{"formula": "AlN", "case": "B–S defect pair (B_Al–S_N), charge +1, Cs symmetry, atom: the defect's B, with 3 N and 1 S as neighbours", "xc": "HSE06 at r2SCAN's lattice", "ω_E (stiffest axis, all other atoms clamped) [cm^-1]": 709}
{"formula": "OH-terminated α-cristobalite SiO2(101) with 4.9 single Si-OH groups per nm²", "case": "band of the O-H stretch of OH bonded to Hf and Si (one mode per cell) at the reacting site after the step La-O-H* + HfCl4 → La-O-HfCl3* + HCl (earlier: LaCp3 binds at O-H and loses Cp as CpH, then H2O replaces the grafted group's Cp with OH, releasing CpH (twice)), 1.6 nm² surface cell", "xc": "rev-vdW-DF2", "remark": "such values missed their lab check in r2SCAN+rVV10; the product may have lower forms", "harmonic frequency [cm^-1]": 3511}
{"formula": "amorphous In2O3", "case": "12 non-hydroxyl O atoms (those within 4 Å of the defect) at interstitial H (charge +1; as a hydroxyl; nearest metals In at 2.4 Å, In at 2.4 Å, In at 2.5 Å, In at 2.7 Å and In at 3.5 Å)", "xc": "DFT (r2SCAN)", "remark": "not checked against measurements; a learned potential made the glass; the structure isn't a minimum in HSE06; without the cell's charged background, about 0.2 eV higher per unit of positive charge", "initial-state ⟨E_B(defect) − E_B(no defect)⟩ for the O 1s level of the same atoms [eV]": 0.14}
{"formula": "cyclo[CCHCHCHCHCH] adsorbed on Si-terminated Mo5Si3(110)", "xc": "rev-vdW-DF2", "net Bader charge of the adsorbate [e]": -0.39, "adsorption-induced work function change at a coverage of one adsorbate per 1.01 nm² [eV]": -0.67, "highest-frequency harmonic mode of the adsorbate [cm^-1]": 3095}
{"formula": "ligand redistribution WBr5(g) + BCl3(g) → WBr4Cl(g) + BBrCl2(g)", "xc": "transition-state theory with Eckart tunneling on r2SCAN-D4//ωB97X-D3(BJ)", "remark": "not checked against measurements; strong spin-orbit coupling is left out", "decadic logarithm of the reaction rate constant in cm³ per molecule per second at 100 °C in the high-pressure limit": -18.5, "decadic logarithm of the reaction rate constant in cm³ per molecule per second at 200 °C in the high-pressure limit": -17.9, "decadic logarithm of the reaction rate constant in cm³ per molecule per second at 300 °C in the high-pressure limit": -17.5, "decadic logarithm of the reaction rate constant in cm³ per molecule per second at 400 °C in the high-pressure limit": -17.2}
{"formula": "F at the Σ3 (112)[1-10] symmetric tilt grain boundary in fcc Al", "case": "substituting for Al, 2.56 solute atoms per nm²", "xc": "r2SCAN + Landauer transport", "remark": "this method missed its lab check on pure metals' clean boundaries; may not be converged", "additional specific resistance due to the solute [fΩ m²]": 0.165, "AR [fΩ m²]": 0.503, "average reflection probability R [%]": 41.6, "G/A (Landauer) [×10¹⁵ S/m²]": 0.8262}
{"formula": "SiH2I2(a) → SiH2I(a) + I(a) on Si-terminated t-WSi2(112) predosed to a coverage of 8.0 Cl atoms/nm²", "case": "supercell area of 1.24 nm²", "xc": "optB88-vdW//rev-vdW-DF2", "remark": "the same calculation in rev-vdW-DF2 missed its lab check on clean surfaces' barriers; the layer has a lower arrangement that the search missed; the surface itself rearranges; counts from the reactant's rearranged layer; the top may be too high, as its layer is in a higher form than the reactant's; may include a further rebuilding of the surface; no saddle, and the path may rise further", "energy of the highest point on the proposed path relative to the gas-phase reactant [eV]": 2.05}
{"formula": "HfO2", "sg": "Pca21", "case": "F on O's site next to Sc on Hf's site, in its lowest form at each charge", "xc": "hybrid DFT (HSE06)", "remark": "not checked against measurements", "hydrostatic strain-induced shift in formation energy for charge state q = 0 at ΔV/V = -1.5% [meV]": 7, "hydrostatic strain-induced shift in formation energy for charge state q = 0 at ΔV/V = +1.5% [meV]": -11, "formation energy at -2% (001) biaxial strain relative to the unstrained crystal, q = 0 [meV]": -31, "formation energy at +2% (001) biaxial strain relative to the unstrained crystal, q = 0 [meV]": -4, "change in defect formation energy at -1% strain under uniaxial stress along [100], charge state 0 [meV]": -4, "change in defect formation energy at +1% strain under uniaxial stress along [100], charge state 0 [meV]": 2}
{"formula": "Pb-doped Si (Fd-3m, 3.9×10²⁰ cm⁻³, 0.781 at.% substitutional Pb)", "case": "neutral dopants in a periodic supercell, undoped r2SCAN lattice parameters, without SOC", "xc": "LAK on r2SCAN geometries", "remark": "not checked against measurements", "computed E_g (undoped host) [eV]": 1.136, "computed E_LUMO − E_HOMO of the doped cell over the sampled k-points [eV]": 1.083}
{"formula": "AlN (P63mc) with Bi on 2.78% of the N sites (1.3×10²¹ cm⁻³)", "case": "periodic array of neutral dopants, at the undoped r2SCAN lattice, no spin-orbit coupling", "xc": "HSE06 on r2SCAN geometries", "remark": "not checked against measurements", "ΔE_VBM (doped minus undoped, host cores aligned) [eV]": -0.167, "spectral weight retained by the valence band edge [%]": 86, "VBM weight on Bi [%]": 1.1, "change in CBM energy due to doping, with the host atom cores as reference [eV]": -0.122, "unfolded spectral weight of the conduction band minimum [%]": 84, "Bi contribution to the conduction band minimum [%]": 0.9}
{"formula": "4H-SiC", "case": "Sc–vacancy defect pair (Sc_Si–V_C), 4H polytype, charge 0, spin 1/2, on the hexagonal site of C and the quasi-cubic site of Si, about Cs symmetry, nucleus: Si with 4 C at 1.88 to 1.89 Å, 3.01 Å from the atom with the most spin, mean of 2 alike", "xc": "PBEsol on HSE06 geometries", "atomic spin population (Voronoi partitioning) [electrons]": 0.013}
{"formula": "cleavage of the Ge–Ge bond in GeH2(GeH3)-GeH3 (Ge cluster model) by HF in aqueous solution", "case": "4 extra explicit H2O, [etchant] = 1 M, direct route, no adduct", "xc": "ωB97M-V/SMD//B3LYP-D4", "remark": "this method missed its lab check; the change with temperature is unreliable; a structure keeps a stray imaginary mode; ωB97M-V's barriers for Ge and SiGe are far above those from measured etch rates", "effective activation Gibbs energy at 80 °C (maximum rise above the lowest preceding minimum, reactants included) [kJ/mol]": 161.0, "log10(k_Eyring/s⁻¹) per bond at 80 °C with 1 mol/L etchant": -10.9}
{"formula": "amorphous oxide of Ga and Zn in the atomic ratio 5:1", "case": "O atom (bonded to 2 Ga and 1 Zn at 1.81 to 2.07 Å), sample 8, generated by quenching, no defect introduced", "xc": "HSE06 on r2SCAN geometries", "remark": "such values missed their lab check; a learned potential made the glass", "¹⁷O quadrupolar coupling constant C_Q [MHz]": 5.04}
{"formula": "a-InGaZnO (In:Ga:Zn = 3:2:1)", "case": "Ga atom (with a share of the trapped electrons; neighbours O at 1.90, 1.94, 1.96 and 2.14 Å; nearest metal In at 2.60 Å; 2.17 Å from the defect) at an O vacancy with one H 2.3 Å away (charge -1; as H on metal; the missing O was bonded to 2 In and 2 Ga; the metals nearest to the vacant site are In at 1.8 Å, Ga at 2.2 Å, In at 2.4 Å, Ga at 2.4 Å and In at 2.8 Å)", "xc": "DFT (r2SCAN)", "remark": "a learned potential made the glass; metals trap two of the electrons, and in HSE06 such forms are almost never as stable as charge +1", "increase in s-electron count within the atomic sphere relative to the same atom without the defect": 0.07}
{"formula": "reactant complex of the gas-phase oxidative addition Ir(Me-amd)(CO) + SiH2Cl2 → Ir(Me-amd)(SiH2Cl)Cl(CO)", "case": "singlet; Me-amd: N,N'-dimethylacetamidinate", "xc": "PW6B95-D3(BJ)//ωB97X-D3(BJ)", "remark": "not checked against measurements", "ΔH_298 with respect to the isolated reactants [kJ/mol]": -23.0}
{"formula": "transfer of the CH3CH(CH3)NCHCHNC(CH3)CH3 ligand from adsorbed Ni(CH3CH(CH3)NCHCHNC(CH3)CH3) to the Ni(111) surface, giving Ni* and CH3CH(CH3)NCHCHNC(CH3)CH3*", "xc": "harmonic transition-state theory on rev-vdW-DF2", "remark": "this method missed its lab check on barriers; DFT didn't follow the whole path", "log10 of the forward rate coefficient in s⁻¹ at 200 °C": 3.7, "log10 of the forward rate coefficient in s⁻¹ at 300 °C": 5.1, "log10 of the forward rate coefficient in s⁻¹ at 400 °C": 6.0, "log10 of the reverse rate coefficient in s⁻¹ per surface site at 300 °C, for unit coverages of the reacting species": 7.2}
{"formula": "intermediate in the aqueous oxidation of the Si-H bond of SiH(GeH3)(OH)-H (a cluster model of SiGe) by HO2⁻", "case": "3 further explicit waters, etchant at 1 mol/L, multistep oxidation; at this point: adduct", "xc": "B3LYP-D4/C-PCM", "Si–H_LG distance (LG: leaving group) [Å]": 1.493}
{"formula": "InAs", "sg": "F-43m", "case": "sheared along [110] on (001), cell otherwise free to relax", "xc": "DFT (r2SCAN)", "interatomic distance of the most elongated In-As neighbor pair at 17.5% applied shear strain [Å]": 2.744, "interatomic distance of the most elongated In-As neighbor pair at 21% applied shear strain [Å]": 2.769, "interatomic distance of the most elongated In-As neighbor pair at 24.5% applied shear strain [Å]": 2.797, "interatomic distance of the most elongated In-As neighbor pair at 28% applied shear strain [Å]": 2.831, "interatomic distance of the most elongated In-As neighbor pair at 31.5% applied shear strain [Å]": 2.872, "interatomic distance of the most elongated In-As neighbor pair at 35% applied shear strain [Å]": 2.917}
{"formula": "amorphous oxide of In and Zn in the atomic ratio 1:5", "case": "Zn atom (bonded to 4 O; 3.33 Å from the defect) at an O vacancy holding one H (charge +1; as H on metal; the missing O was bonded to 2 In and 1 Zn; nearest metals Zn at 2.0 Å, In at 2.1 Å, In at 2.5 Å, Zn at 2.8 Å and Zn at 3.2 Å)", "xc": "DFT (r2SCAN)", "remark": "not checked against measurements; a learned potential made the glass; without the cell's charged background, about 0.2 eV higher per unit of positive charge; with the core hole its sign may differ", "initial-state zinc 1s core-electron binding energy minus its mean value in the film without defects [eV]": -0.04, "initial-state zinc 1s core-electron binding energy minus that of the same atom without the defect [eV]": 0.03}
{"formula": "ZnO", "case": "Tc dopant on a Zn site, net charge +2, electron spin 1/2, roughly Cs local symmetry", "xc": "r2SCAN on HSE06 geometries", "remark": "the ground state is unsure", "total oxygen spin population [electrons]": 0.18, "total technetium spin population [electrons]": 0.79, "total zinc spin population [electrons]": 0.03}
{"formula": "SiH2CH3 adsorbed on Si-terminated tetragonal MoSi2(112) precovered with 2.4 (CH3)3CN per nm²", "case": "1.65 nm² cell", "xc": "rev-vdW-DF2", "remark": "this method missed its lab check on clean surfaces", "formation energy w.r.t. CH4(g) + SiH4(g) + H2(g) [eV]": -0.07}
{"formula": "atomic I adsorbed on Ni-terminated δ-Ni2Si(100) (axes b < a < c) precovered with 22.9 Ni per nm²", "case": "supercell area of 1.05 nm²", "xc": "rev-vdW-DF2", "net Bader charge of the adsorbate [e]": -0.13, "change in work function due to adsorption [eV]": -0.20, "highest-frequency harmonic mode of the adsorbate [cm^-1]": 92}
{"formula": "SiMe3Cl adsorbed on bare Ge(111), with adatoms and rest atoms (2×2)", "case": "molecular adsorption, coverage 0.60 nm⁻²", "xc": "r2SCAN+rVV10", "net Bader charge of the adsorbate [e]": -0.05, "ΔE_vac on adsorption [eV]": -0.27}
{"formula": "gaseous NbO(OMe)", "case": "name: methoxooxoniobium", "xc": "binary-encounter-Bethe (BEB) theory on G0W0 levels//ωB97X-D3(BJ)", "remark": "not checked against measurements", "peak electron-impact total ionization cross section (TICS) [Å²]": 12.2, "electron energy E_max at peak ionization cross section [eV]": 77}
{"formula": "uncovered (110) face of tungsten", "case": "surface W atom (bonded to H and 10 W, and to Si of the adsorbate; level with the adsorbate-free surface's top heavy atom; one of 2 alike) beside intact adsorbed SiH2I2, adsorbed at a surface density of 0.88 × 10¹⁴ per cm²", "xc": "r2SCAN ΔSCF on r2SCAN+rVV10 geometries", "remark": "its lab check passed, but had no case like this; at best metastable, as a reacted form is lower", "W 4f7/2 core-level binding energy relative to E_F (calibrated against one experimental peak) [eV]": 31.05, "W 4f7/2 chemical shift referenced to the substrate's own W 4f7/2 line [eV]": -0.34, "W 4f7/2 XPS shift due to initial-state effects, measured from the substrate's own peak [eV]": -0.26, "relaxation contribution to the W 4f7/2 chemical shift with respect to the substrate peak [eV]": -0.08}
{"formula": "single Sb adatom at a close-packed step of Au(100)", "xc": "transition-state theory on PBEsol with r2SCAN+rVV10's prefactor", "remark": "the same calculation in r2SCAN+rVV10 missed its lab check on barriers; the prefactor is assumed, and may be tenfold off", "interlayer mass-transport rate per path, exchange mechanism, downward, at 25 °C [s⁻¹]": 7.8e-05, "interlayer mass-transport rate per path, exchange mechanism, downward, at 100 °C [s⁻¹]": 0.16, "interlayer mass-transport rate per path, exchange mechanism, downward, at 250 °C [s⁻¹]": 930, "interlayer mass-transport rate per path, exchange mechanism, downward, at 400 °C [s⁻¹]": 110000}
{"formula": "amorphous oxide of In and Ga in the atomic ratio 1:1", "case": "Ga atom (neighbours O at 1.85, 1.88, 1.94 and 1.95 Å; H at 1.77 Å; nearest metal Ga at 2.93 Å; 1.77 Å from the defect) at interstitial H (charge -1; as H on metal; nearest metals Ga at 1.8 Å, In at 2.1 Å, In at 2.3 Å, In at 3.0 Å and Ga at 3.3 Å)", "xc": "HSE06 ΔSCF on r2SCAN geometries", "remark": "not checked against measurements; a learned potential made the glass; usually not the lowest form at this charge; without the cell's charged background, about 0.2 eV higher per unit of positive charge", "XPS chemical shift ΔE_b of the Ga 2p level relative to its mean in the defect-free film [eV]": -0.47}
{"formula": "gaseous As(NEt2)2", "case": "name: bis(diethylamido)arsenic", "xc": "ωB97M-V//ωB97X-D3(BJ)", "remark": "not checked against measurements", "EA_adiab [eV]": 0.89}
{"formula": "MgF2(110)", "case": "ligand transfer F* + Ga(CH3)3 → CH3* + GaF(CH3)2, which hands CH3 to a top Mg atom (originally bonded to 5 F), 1.58 nm² supercell", "xc": "r2SCAN+rVV10", "remark": "the ligand ends on another atom", "C-Mg separation in the product between the intended bonding partners [Å]": 3.83}
{"formula": "superlattice of alternating (110) layers of perovskite SrTiO3 and SrHfO3", "case": "m = 3 and n = 1 cation layers, stress σ = 0, P21", "xc": "r2SCAN+rVV10", "remark": "not checked against measurements", "mean bond distance around Sr [Å]": 2.732, "smallest nearest-neighbor distance around Sr [Å]": 2.545, "Sr effective coordination number": 10.6, "maximum displacement of strontium atoms from their ideal sites [Å]": 0.14, "mean bond distance around Ti [Å]": 1.949, "smallest nearest-neighbor distance around Ti [Å]": 1.835}
{"formula": "Si–Si bond cleavage in the silicon cluster model SiHF2-SiH3 by HF2⁻ in the presence of NH4⁺ in aqueous solution", "case": "explicit solvation by 3 extra waters, 1 molar etchant in preassociated form, associative channel", "xc": "ωB97M-V/SMD//B3LYP-D4", "remark": "this method missed its lab check", "free energy of the pre-reaction complex with respect to the isolated reactants at 25 °C [kJ/mol]": 21.6, "Gibbs free energy of the first transition state (Si-F bond formation) relative to the separated reactants at 25 °C [kJ/mol]": 22.3, "ΔG for forming the first intermediate, an adduct, from the separate reactants at 25 °C [kJ/mol]": -2.2, "ΔG_TS2 (Si-F bond forming + H transfer, T = 25 °C, relative to the free reactants) [kJ/mol]": 31.1, "ΔG of the second intermediate vs. separated reactants (adduct, 25 °C) [kJ/mol]": 23.6, "ΔG(TS3) vs. separated reactants, Si–Si bond breaking, T = 25 °C [kJ/mol]": 59.2}
{"formula": "Sc_Ta in ε-TaN(10-11) (N termination, site depth 0.9 Å)", "xc": "BEEF-vdW on rescaled rev-vdW-DF2 geometries", "remark": "the same calculation in rev-vdW-DF2 missed its lab check on pure metals", "Sc-for-Ta substitution energy vs. solid scandium and tantalum [eV]": -1.14, "energy change on moving the impurity to this site from an equivalent site 3.3 Å below the surface [eV]": -0.67}